Simulation summary

RPBE on rescaled r2SCAN geometries gives a free-standing 0.66 nm thick (111) film of Rh (space group Fm-3m) (3 atomic layers, with 8 O atoms/nm² adsorbed in an ordered layer on the top face) (remark: not checked against measurements) a [E(slab + n O) − E(slab) − (n/2) E(O₂)]/n without ZPE of -1.42 eV.

r2SCAN predicts that As-site O (OAs) in zincblende AlAs (space group F4̄3m) has a no. of unpaired electrons for defect charge +1 of 0.0, a no. of unpaired electrons for defect charge 0 of 1 and a no. of unpaired electrons for defect charge -1 of 0.0.